Simulation summary

Formula, Symmetry, Functional, Result
AuGaO2, I-4m2, r²SCAN, formation enthalpy -1.21 eV per atom
Mg2ZnO3, Immm, HSEsol, cell volume per atom 9.2 A^3/atom